First-principles data

TaCo2Al (Fm-3m), -1% biaxial strain in the (001) plane by EAM (force field) → cell volume per atom 14 Å3/atom